{"compound": "AsBa2InSb", "space_group": "P2_1/m, monoclinic", "method": "r2SCAN+rVV10", "antimony 5s band centre (filled states only, Fermi level at zero) [eV]": -8.91, "Sb 5p PDOS per atom integrated over occupied states": 4.2, "antimony 5p band centre (filled states only, Fermi level at zero) [eV]": -1.91, "As 4s PDOS per atom integrated over occupied states": 1.7, "arsenic 4s band centre (filled states only, Fermi level at zero) [eV]": -9.89, "As 4p PDOS per atom integrated over occupied states": 4.6}
{"compound": "BiSb2Te3Y6", "space_group": "C2/m, monoclinic", "method": "r2SCAN+rVV10", "tellurium 5p band centre (filled states only, Fermi level at zero) [eV]": -4.48}
{"compound": "S2SeTl4", "space_group": "Cmcm, orthorhombic", "method": "r2SCAN+rVV10", "sulfur 3p band centre (filled states only, Fermi level at zero) [eV]": -2.72}
{"compound": "AlCu2NiS4", "space_group": "C2, monoclinic", "method": "r2SCAN", "sulfur 3p band centre (filled states only, Fermi level at zero) [eV]": -3.86}
{"compound": "BiLa6Se5", "space_group": "C2/m, monoclinic", "method": "r2SCAN+rVV10", "bismuth 6p band centre (filled states only, Fermi level at zero) [eV]": -2.38, "Se 4p PDOS per atom integrated over occupied states": 4.5, "selenium 4p band centre (filled states only, Fermi level at zero) [eV]": -4.41}
{"compound": "C4GdMo4", "space_group": "I4/m, tetragonal", "method": "r2SCAN", "carbon 2p band centre (filled states only, Fermi level at zero) [eV]": -4.63}
{"compound": "Ni5Ga2Te4", "space_group": "P-3m1", "method": "r2SCAN+rVV10", "tellurium 5s band centre (filled states only, Fermi level at zero) [eV]": -11.98, "Te 5p PDOS per atom integrated over occupied states": 4.2, "tellurium 5p band centre (filled states only, Fermi level at zero) [eV]": -4.04}
{"compound": "CuIn2S4", "space_group": "Fd-3m", "method": "r2SCAN", "sulfur 3p band centre (filled states only, Fermi level at zero) [eV]": -2.56}
{"compound": "CuMgS4Sn", "space_group": "Imma, orthorhombic", "method": "r2SCAN", "sulfur 3p band centre (filled states only, Fermi level at zero) [eV]": -2.48}
{"compound": "AsCu2S4", "space_group": "I-42m, tetragonal", "method": "r2SCAN", "sulfur 3p band centre (filled states only, Fermi level at zero) [eV]": -3.36}
{"compound": "CsCl-type PuTe", "method": "r2SCAN+rVV10", "tellurium 5p band centre (filled states only, Fermi level at zero) [eV]": -3.37}
{"compound": "CaLaSb4", "space_group": "Cmmm, orthorhombic", "method": "r2SCAN+rVV10", "antimony 5p band centre (filled states only, Fermi level at zero) [eV]": -2.54}
{"compound": "ordered Sn3AsTe0.5Se1.5", "space_group": "C2/m, monoclinic", "method": "r2SCAN+rVV10", "selenium 4p band centre (filled states only, Fermi level at zero) [eV]": -3.29}
{"compound": "Bi3Yb4", "space_group": "I-43d, cubic", "method": "r2SCAN+rVV10", "bismuth 6p band centre (filled states only, Fermi level at zero) [eV]": -2.24}
{"compound": "BiZrS2", "space_group": "C2/c", "method": "r2SCAN", "sulfur 3p band centre (filled states only, Fermi level at zero) [eV]": -4.10}
{"compound": "AsBiTe2Y4", "space_group": "P2/m, monoclinic", "method": "r2SCAN+rVV10", "arsenic 4s band centre (filled states only, Fermi level at zero) [eV]": -11.41, "As 4p PDOS per atom integrated over occupied states": 4.0, "arsenic 4p band centre (filled states only, Fermi level at zero) [eV]": -3.37, "Te 5s PDOS per atom integrated over occupied states": 1.6, "tellurium 5s band centre (filled states only, Fermi level at zero) [eV]": -12.60, "Te 5p PDOS per atom integrated over occupied states": 4.6}
{"compound": "Cs3Np3S8Sn", "space_group": "R-3m, rhombohedral", "method": "r2SCAN+rVV10", "tin 5s band centre (filled states only, Fermi level at zero) [eV]": -6.42, "Sn 5p PDOS per atom integrated over occupied states": 1.8, "S 3p PDOS per atom integrated over occupied states": 4.7, "sulfur 3p band centre (filled states only, Fermi level at zero) [eV]": -3.05}
{"compound": "Hg2Tl6Te3", "space_group": "P-1", "method": "r2SCAN+rVV10", "tellurium 5s band centre (filled states only, Fermi level at zero) [eV]": -11.10, "Te 5p PDOS per atom integrated over occupied states": 4.4, "tellurium 5p band centre (filled states only, Fermi level at zero) [eV]": -2.40}
{"compound": "LaCoNiAs2", "space_group": "P4/nmm", "method": "r2SCAN", "nickel 3d band centre (filled states only, Fermi level at zero) [eV]": -2.24, "As 4s PDOS per atom integrated over occupied states": 1.6, "arsenic 4s band centre (filled states only, Fermi level at zero) [eV]": -11.64, "As 4p PDOS per atom integrated over occupied states": 3.7, "arsenic 4p band centre (filled states only, Fermi level at zero) [eV]": -4.08}
{"compound": "Bi2CuSnSe5", "space_group": "Cmc21", "method": "r2SCAN+rVV10", "tin 5s band centre (filled states only, Fermi level at zero) [eV]": -6.56, "Sn 5p PDOS per atom integrated over occupied states": 1.9, "Se 4p PDOS per atom integrated over occupied states": 4.6, "selenium 4p band centre (filled states only, Fermi level at zero) [eV]": -3.25}
{"compound": "Ag3GeTe4", "space_group": "I-42m, tetragonal", "method": "r2SCAN+rVV10", "tellurium 5s band centre (filled states only, Fermi level at zero) [eV]": -11.21, "Te 5p PDOS per atom integrated over occupied states": 4.5, "tellurium 5p band centre (filled states only, Fermi level at zero) [eV]": -2.61}
{"compound": "Sn3SbAs2", "space_group": "Fmm2", "method": "r2SCAN+rVV10", "antimony 5p band centre (filled states only, Fermi level at zero) [eV]": -3.26, "As 4s PDOS per atom integrated over occupied states": 1.7, "arsenic 4s band centre (filled states only, Fermi level at zero) [eV]": -10.80, "As 4p PDOS per atom integrated over occupied states": 3.6, "arsenic 4p band centre (filled states only, Fermi level at zero) [eV]": -3.12}
{"compound": "PSe3U4", "space_group": "P2/m, monoclinic", "method": "r2SCAN", "selenium 4p band centre (filled states only, Fermi level at zero) [eV]": -4.75}
{"compound": "La10Sb3Se7", "space_group": "C2/m, monoclinic", "method": "r2SCAN+rVV10", "antimony 5p band centre (filled states only, Fermi level at zero) [eV]": -2.58, "Se 4p PDOS per atom integrated over occupied states": 4.5, "selenium 4p band centre (filled states only, Fermi level at zero) [eV]": -4.34}